DFT results

Compound & Space group & Case & Theory & Remark & Result & experiment \\
\hline
TaW$_6$Mo & P4/mmm, tetragonal & Zr-for-Ta substitution, 1 in every 4 substituted & HSE06 & - & electronic DOS in a window of about ±0.4 eV centered on the Fermi energy 0.316 states/eV per atom & - \\
Ti$_3$Fe$_2$Ga & P4/mmm, tetragonal & (101) surface, slab thickness = 8.3 Å & PET-OMat-S (machine-learned potential) & - & surface energy σ 2.1 J/m² & - \\
BaOsFeO$_6$ & P312, trigonal & (11-20) surface, slab thickness = 10.2 Å & vdW-DF-C09 & doubtful & largest local magnetic moment (spin contribution) 3.248 μB & - \\
Sr4Mg3Zn2 & C2/m & (110) surface, 4.3 Å film & HSE06 & doubtful & electronic DOS in a window of about ±0.2 eV centered on the Fermi energy 0.766 states/eV per atom & - \\
Ba2SrNb2O8 & R-3m & - & AM05 & doubtful: it includes the strain energy of another functional's geometry & formation energy per atom -2.8 eV atom⁻¹ & - \\
YbBr$_2$ & Pbcn, orthorhombic & (010) surface, slab thickness = 8.1 Å & HSE06 & - & average nearest-neighbor distance ⟨d$_{NN}$⟩ 2.843 Å; vertical distance between the film's topmost and bottommost nuclei 6.616 Å; shortest interatomic distance 2.812 Å & - \\
Ga$_2$O$_3$ & P6$_3$/mmc, hexagonal & - & HSE06 & - & calculated largest spacing between adjacent energy levels near the Fermi level 3.942 eV; calculated HOMO-LUMO gap 3.942 eV & Ga2O3 (β, C2/m): band gap 4.8 eV (298 K) \\
Nb$_6$Cr$_2$Sn & Imm2, orthorhombic & - & PET-OMat-S (machine-learned potential) & - & B$_0$ 158 GPa & - \\
TaVMo & P4/nmm & - & TM & - & electronic DOS in a window of about ±0.2 eV centered on the Fermi energy 1.085 states/eV per atom & - \\
MgY$_2$Ag & P4/mmm, tetragonal & (110) surface, slab thickness = 10.4 Å & HSE06 & doubtful: it includes the strain energy of another functional's geometry & surface energy σ 1.0 J/m² & - \\
YCo$_2$B$_2$C & I4/mmm, tetragonal & - & OFR2 & - & electronic DOS in a window of about ±0.4 eV centered on the Fermi energy 0.824 states/eV per atom & - \\
Ba$_2$SrCaS$_4$ & Cmmm, orthorhombic & - & WC & doubtful: it includes the strain energy of another functional's geometry & mixing enthalpy with respect to Cmmm Sr$_3$CaS$_4$ and Cmmm Ba$_3$CaS$_4$ 36.21 meV atom⁻¹ & - \\
AuTeH & P-1, triclinic & neutral Au vacancy (2-fold site), 36-atom supercell & HSE06+D3(BJ) & - & electronic DOS in a window of about ±0.4 eV centered on the Fermi energy 0.116 states/eV per atom & - \\
IrRh3 & - & (111) film, about 11 Å thick & r2SCAN & - & electronic DOS in a window of about ±0.2 eV centered on the Fermi energy 1.402 states/eV per atom & - \\
Ca5Cu2Cd & Fmmm & Na substituting for Ca (9-fold site), 1 in 20 & r2SCAN & - & substitutional energy 0.6 eV & - \\
B2 TiRu & Pm-3m & Cu substituting for Ti, 12.5% Cu & HSE06 & - & electronic DOS in a window of about ±0.4 eV centered on the Fermi energy 0.447 states/eV per atom & - \\